Calculated properties

Formula  Case  Functional  Remark  O K-edge XANES onset energy at σ = 0.25 Mb [eV]  Intensity-weighted mean energy of the O K-edge absorption (528–548 eV) [eV]  1st peak energy in O K-XANES (of 3 peaks) [eV]  Position of the 2nd of 3 oxygen K-edge absorption peaks [eV]  E_peak (O K-edge absorption, peak 3 of 3) [eV]
amorphous InGaZnO4 (cooled at 3 K/ps)  O atom (neighbours Ga at 1.90 Å (which has 4 O), Ga at 2.03 Å (5 O), In at 2.11 Å (4 O)), defect-free, quenched sample 1, 1 eV broadening, energy scale calibrated to ZnO's measured peak  LAK with a full core hole on r2SCAN geometries  such values missed their lab check; a learned potential made the glass  531.99  538.35  534.7  537.4  539.6